{"compound": "calcium zinc gallium silicide CaZn2GaSi", "space_group": "I-4m2, tetragonal", "system": "(1 0 0) facet, 4.0 Å thin film", "method": "HSE06", "calculated E_gap [eV]": 0.0}
{"compound": "hafnium tantalum molybdenum carbide HfTa2MoC3", "space_group": "R3m, rhombohedral", "system": "(11-20) facet, 6.2 Å thin film", "method": "HSE06", "calculated E_gap [eV]": 0.0}
{"compound": "Sc-Fe-Al compound Sc2Fe3Al", "space_group": "P63/mmc, hexagonal", "system": "(10-10) facet, 4.3 Å thin film", "method": "PBEsol+SOC", "electronic density of states near the Fermi level (within about 0.2 eV) [states/eV per atom]": 0.990, "highest spin magnetic moment among all atomic sites [μ_B]": 2.310, "maximum absolute m_orb over all atomic sites [μ_B]": 0.071}
{"compound": "InSbSTe2", "space_group": "Pm, monoclinic", "method": "r²SCAN+D3(BJ)", "enthalpy of formation [eV atom⁻¹]": -0.4}
{"compound": "Cd6S4SeTe", "space_group": "P1, triclinic", "system": "Zn at the Cd position (next to 3 S and 1 Se), 1 out of 24", "method": "HSE06", "ΔE_sub [eV]": -0.1}
{"compound": "zircon-type LuVO4", "space_group": "I41/amd", "system": "Na substituting for Lu, 1 in 6", "method": "PBEsol", "ΔE_sub [eV]": 9.8}
{"compound": "Sc8Se3S4", "space_group": "C2/m, monoclinic", "system": "P at the S position (site 3 of 3), 1 out of 8", "method": "HSE06", "ΔE_sub [eV]": 0.3}
{"compound": "vanadium chromium germanide V3Cr3Ge2", "space_group": "R32, rhombohedral", "method": "PBEsol", "calculated E_gap [eV]": 0.0}